Simulation summary

Within PBEsol, with HSE06's band energies, rhombohedral DyTlSe2 (space group R-3m, rhombohedral) is found to have a c-axis electron mobility of 22 cm²/Vs.